1. NbPd6Zn (P4/mmm, #123), neutral Zn vacancy defect (Vac(Zn)), 32-atom cell, chemical potentials of the pure elements: DFT (PBEsol) defect formation enthalpy ΔHf 2.81 eV
2. Sc5In3N8 (Pmmm, #47), neutral In vacancy defect (Vac(In)) (site 3 of 3), 32-atom cell, chemical potentials of the pure elements: N12 (remark: doubtful: it includes the strain energy of another functional's geometry) defect formation enthalpy ΔHf 4.26 eV
3. TiNb2Pt (P42/mmc, #131), neutral Ti vacancy defect (Vac(Ti)), 32-atom cell, chemical potentials of the pure elements: DFT (r2SCAN) defect formation enthalpy ΔHf 3.04 eV
4. Ti5Mo3C2N2 (C2), neutral N vacancy, 36-atom cell, from the pure elements: r2SCAN+SOC (remark: doubtful: it includes the strain energy of another functional's geometry) defect formation enthalpy ΔHf 3.79 eV
5. SrNiSi (P4/nmm, #129), neutral Ni vacancy defect (Vac(Ni)), 24-atom cell, chemical potentials of the pure elements: rMS-RPBEl (remark: doubtful: it includes the strain energy of another functional's geometry) defect formation enthalpy ΔHf 1.08 eV
6. SrNi2As2O8 (R-3, #148), neutral As-on-Ni antisite (As(Ni)), 52-atom cell, chemical potentials of the pure elements: DFT (r2SCAN) defect formation enthalpy ΔHf 4.12 eV
7. Ti3TaRu4 (P4/mmm, #123), neutral Ta-on-Ti antisite (Ta(Ti)) (8-fold site), 32-atom cell, chemical potentials of the pure elements: r2SCAN+D3(BJ)+SOC (remark: doubtful: it includes the strain energy of another functional's geometry) defect formation enthalpy ΔHf 0.88 eV
8. HPbSeBr (C2/m, #12), neutral H self-interstitial (H(i)), 24-atom cell, chemical potentials of the pure elements: mBEEF (remark: doubtful: it includes the strain energy of another functional's geometry) defect formation enthalpy ΔHf 1.15 eV
9. Co4SnSb12 (Im-3), neutral Co vacancy, 34-atom cell, from the pure elements: DFT (r2SCAN) (remark: doubtful) defect formation enthalpy ΔHf 1.30 eV
10. TaNi7As2 (I4/mmm, #139), neutral Ta-on-Ni antisite (Ta(Ni)) (12-fold site), 50-atom cell, chemical potentials of the pure elements: DFT (r2SCAN) defect formation enthalpy ΔHf 1.11 eV
11. Ba2ZrGeO6 (Fm-3m, #225), neutral Zr vacancy defect (Vac(Zr)), 40-atom cell, chemical potentials of the pure elements: PET-OMat-S (machine-learned potential) defect formation enthalpy ΔHf 13.79 eV
12. In2Ga3As5 (Cm), neutral Ga interstitial, 30-atom cell, from the pure elements: DFT (r2SCAN) defect formation enthalpy ΔHf 2.92 eV